Computed values

alpha-quartz silicon(IV) oxide, silicon vacancy (V$_{Si}$), N↑ − N↓ equivalent to 1 μB at q = -3 and 0 μB at q = -4, higher-lying local minimum at q = -3
functional: DD-r²SCAN
remark: an unsure charge correction
(4−/3−) defect level above the top of the valence band: 7.08 eV
(4−/3−) defect level below the bottom of the conduction band: 3.50 eV

TaN(100) (cubic, clean, distorted), surface Ta atom (bonded to 5 N and H, and to C of the adsorbate; 0.7 Å below the adsorbate-free surface's top heavy atom; one of 2 alike) beside intact adsorbed AlMe3, 0.65 nm⁻² coverage
functional: r²SCAN+rVV10
remark: the thin slab distorts; the surface is metastable, as it has a lower form
minimum bond distance r$_{min}$(Ta–N): 2.17 Å
largest bond length d(Ta–N): 2.35 Å
Ta–H bond length: 2.28 Å
Ta–C bond length to the adsorbate: 2.53 Å

gaseous GeMe3(OH), name: hydroxytrimethylgermane
functional: binary-encounter-Bethe (BEB) theory on Hartree-Fock orbitals with an ωB97M-V threshold
remark: not checked against measurements
total electron-impact ionization cross section Q$_{ion}$(10 eV): 0.00805 Å²
total electron-impact ionization cross section Q$_{ion}$(12 eV): 0.340 Å²
total electron-impact ionization cross section Q$_{ion}$(15 eV): 1.24 Å²
total electron-impact ionization cross section Q$_{ion}$(20 eV): 4.34 Å²
total electron-impact ionization cross section Q$_{ion}$(30 eV): 8.90 Å²
total electron-impact ionization cross section Q$_{ion}$(50 eV): 12.7 Å²

Ge in place of one Si atom 0.4 Å below the Si-terminated TaSi2(10-12) surface
functional: BEEF-vdW on rescaled rev-vdW-DF2 geometries
remark: the same calculation in rev-vdW-DF2 missed its lab check on pure metals
E$_f$(Ge_Si) with respect to solid Ge and Si: -0.20 eV
segregation energy relative to the equivalent site 4.2 Å below the surface (negative if this site is favored): -0.78 eV

Pt(CH$_3$)* -> Pt(CH$_2$)* + H* on PtSi(011) with Si termination, in the b < a < c setting
functional: harmonic transition-state theory on rev-vdW-DF2
remark: this method missed its lab check on barriers; the barrier may be too low, as DFT didn't follow the whole path
log10 k$_{fwd}$ (s⁻¹) at 200 °C: 4.3
log10 k$_{fwd}$ (s⁻¹) at 300 °C: 5.6
log10 k$_{fwd}$ (s⁻¹) at 400 °C: 6.6
300 °C reverse rate constant per site at unit coverages, log10(k/s⁻¹): 6.4

NH$_2$/NH-terminated a-Si$_3$N$_4$ (4.3 NH$_2$ nm⁻², 4.3 NH nm⁻²), etch step (*N)3Si(NH2) + HF(g) + NH3(g) → (*N)3SiF + NH3(g) + NH3(g) (HF replacing NH2, with NH3 as the proton's relay), Si site with initial Si-N bond lengths of 1.72, 1.75, 1.77 and 1.77 Å, cleavage of the 1.72 Å bond, 1.16 nm² surface cell
functional: r²SCAN+rVV10
remark: this method missed its lab check on barriers; a lower adsorbed state, with the proton already passed, may exist; a proton is already shared or passed in the adsorbed state; its edge-sharing tetrahedra may be unusually reactive; one patch of a glass that a learned potential made; one site of one small amorphous model; the surface is metastable, as it has a lower form
intrinsic activation barrier (referenced to the adsorbed reactants): 1.23 eV

addition channel of the gas-phase WO$_2$Cl$_2$ + Si$_2$H$_6$ reaction leading to W(SiH$_3$O)$_2$Cl$_2$
functional: r²SCAN-D4//ωB97X-D3(BJ)
remark: not checked against measurements; strong spin-orbit coupling is left out
enthalpy of reaction at 298 K: -39.3 kJ mol⁻¹

gas-phase EI fragmentation (SiCl$_3$)$_2$O + e⁻ → [SiCl$_3$OSiCl$_2$]⁺ (rearrangement ion) + Cl + 2e⁻, parent molecule: hexachlorodisiloxane
functional: ωB97M-V//ωB97X-D3(BJ)
remark: not checked against measurements
thermochemical threshold E$_{th}$(0 K): 11.92 eV

non-crystalline HfO$_2$ with 6.7 surface OH groups per square nanometer, reaction Hf(NO3)4 → Hf(NO3)3* + NO3*, lateral cell area: 1.19 nm²
functional: r²SCAN+rVV10
remark: this method missed its lab check on barriers; a higher saddle may lie on the way; a lower, reacted state exists; one patch of a glass that a learned potential made
ΔE‡ (from the adsorbed state): 0.25 eV

wurtzite-type AlN with calcium substituted on 25% and hafnium on 25% of the cation sites, unstressed single-domain crystal, disorder represented by a single Al$_{24}$Ca$_{12}$Hf$_{12}$N$_{48}$ quasirandom cell
functional: r²SCAN+rVV10
remark: this method missed its lab check
piezoelectric strain coefficient d$_{33}$: 35.3 pm/V
piezoelectric strain coefficient d$_{31}$: -12.3 pm/V
piezoelectric strain coefficient d$_{15}$: -3.7 pm/V
effective thin-film piezoelectric constant d33,f, clamped in plane, along c: 17.38 pm/V

low-density non-crystalline InGaZnO$_4$ (mass density 5.24 g/cm³), O atom (of a hydroxyl; neighbours Zn at 2.03 Å (which has 4 O), Zn at 2.11 Å (4 O), Zn at 2.12 Å (4 O); H at 0.971 Å; 0.97 Å from the defect) at interstitial H (charge +1; as a hydroxyl; nearest metals Zn at 2.5 Å, Zn at 2.6 Å, Zn at 2.6 Å, In at 2.7 Å and In at 3.2 Å)
functional: LAK with a full core hole on r²SCAN geometries
remark: such values missed their lab check; a learned potential made the glass; includes a lasting rearrangement of the glass
O K-edge onset energy relative to that of the same atom in the defect-free cell: 1.66 eV
O K-edge absorption centroid shift relative to the same atom without the defect: 0.80 eV

aqueous conversion of [Hg(C3H4N2)(H2O)5]²⁺ (distorted octahedral, singlet, ligand bound by 1 ring N, protonated at ring N) to [Hg(C3H4N2)(H2O)4]²⁺ (square pyramidal, singlet, ligand bound by 1 ring N, protonated at ring N), balanced by liquid water; ligand, in any protonation state: pyrazole
functional: LC-ωPBE-D3(BJ)/SMD//B3LYP-D4 with no outer waters
remark: not checked against measurements
ΔG° at 25 °C: -10.7 kJ mol⁻¹

polar orthorhombic (Pca21) HfO$_2$ with Mg on 3.12% of the cation sites and compensating vacancies on 1.56% of the O sites, (111)-oriented film at 0% biaxial strain, single Hf$_{31}$MgO$_{63}$ special quasirandom structure
functional: r²SCAN+rVV10
remark: not checked against measurements
cell parameter a: 5.225 Å
unit-cell edge b: 5.021 Å
c-axis length: 5.052 Å

fluorinated β-Ga2O3(010), with 2.9 terminal F and 8.7 bridging F per nm², etch step HF(g) → F (on 1 Ga) + H (on 1 O) (HF splitting its H-F bond, starting over Ga and O), 1.37 nm² cell
functional: r²SCAN+rVV10
remark: the surface is metastable, as it has a lower form
scissile F–H bond length in the transition structure: 1.15 Å
lower bound for the imaginary wavenumber at the transition state: 560 cm⁻¹

gas-phase dissociative ionization e⁻ + BMe2(OCH2CF3) → BMe(OCH2CF3)⁺ + CH3 + 2 e⁻
functional: ωB97M-V//ωB97X-D3(BJ)
remark: not checked against measurements
thermochemical threshold E$_{th}$(0 K): 10.48 eV

wet chemical oxidation of the Si-Si bond of SiH(SiH$_3$)(OH)-SiH$_3$ (Si cluster model) with aqueous H$_2$O$_2$, microsolvated by 3 additional H2O, etchant at 1 M, multistep oxidative route, not the lowest identified
functional: DLPNO-CCSD(T)/CBS//B3LYP-D4 plus ωB97M-V/SMD solvation
remark: this method missed its lab check
activation free energy at 25 °C (largest rise from the reactants or any earlier minimum): 111.4 kJ mol⁻¹

otherwise H-covered GaN(0001), strained by +3.0% in its plane, reaction CH3* + H* → CH4(g) (recombinative desorption) at two neighbouring top atoms (Ga-CH3 and Ga-H), H on three top atoms in four, 1.11 nm² cell
functional: r²SCAN+rVV10
ZPE correction to the barrier: -0.08 eV
ZPE correction to the reaction energy, with separated products as the final state: 0.01 eV

amorphous indium gallium oxide with an atomic In:Ga ratio of 3:1, In atom (bonded to 6 O; 3.49 Å from the defect) at interstitial H (charge -1; as H on metal; nearest metals In at 1.9 Å, In at 2.0 Å, In at 3.2 Å, In at 3.4 Å and In at 3.5 Å)
functional: HSE06 on r²SCAN geometries
remark: such values missed their lab check, which had only other elements; a learned potential made the glass; usually not the lowest form at this charge
C_Q (e²qQ/h) of ¹¹⁵In: 149 MHz

dissociative attachment of a free electron to MoO$_2$(OH)$_2$ (gas phase, products MoO(OH)$_2$⁻ and O)
functional: r²SCAN-D4//ωB97X-D3(BJ)
remark: not checked against measurements
thermochemical threshold E$_{th}$(0 K): 5.72 eV

gaseous SiH3(NEt2), name: (diethylamino)silane
functional: B2GP-PLYP-D3(BJ)//ωB97X-D3(BJ)
remark: not checked against measurements
vertical ionization energy: 8.30 eV
adiabatic ionization energy (AIE): 7.81 eV

O interstitial in amorphous In$_2$O$_3$, at a site where it relaxes in charge state 0 to a peroxide ion, with O–In bonds of 2.23, 2.31 and 2.49 Å on one O and 2.16 and 2.43 Å on the other
functional: DFT (r2SCAN)
remark: a learned potential made the glass; not checked against measurements, and a related check on crystals missed; the RPA puts such levels lower in energy; one site in one model
(2−/0) defect level below the bottom of the conduction band: 0.25 eV

Al vacancy on Zr-terminated P6/mmm Zr4Al3(10-10), most stable termination, unreconstructed
functional: RPBE
remark: not checked against measurements; its lowest form is Zr vacancy plus Zr on Al's site; uses lower magnetic states in which it wasn't relaxed
effective formation energy with chemical potentials set by the stoichiometric bulk crystal at 300 °C: 0.78 eV

In-Ga-Zn oxide (amorphous, 1:3:6 metal atomic ratio), O atom (bonded to 2 Ga and 1 Zn; 3.04 Å from the defect) at an O vacancy (charge +2; the missing O was bonded to 1 Ga and 3 Zn; nearest metals Zn at 2.1 Å, Ga at 2.3 Å, Zn at 2.5 Å, Zn at 2.6 Å and Zn at 3.1 Å)
functional: HSE06 on r²SCAN geometries
remark: such values missed their lab check; a learned potential made the glass; includes a lasting rearrangement of the glass
C_Q (e²qQ/h) of ¹⁷O: 5.33 MHz

Ir deposition on an Ir(111) substrate by thermal ALD with sequential exposures to Ir(CH$_2$CHCH$_2$)$_3$ and then HCHO, doses: 10 Pa for 2 s then 100 Pa for 10 s, with 5 s purges
functional: a mean-field microkinetic model on optB88-vdW//rev-vdW-DF2 (worse than guessing on published processes)
remark: this model missed its lab check; the precursor already loosens a ligand as it lands; the model has no sink for the precursor's carbon, so any that stays limits growth; self-limited growth, with solid C favoured
net Ir growth per cycle at 200 °C: 0.38 atoms/nm²
net Ir growth per cycle at 300 °C: 1.3 atoms/nm²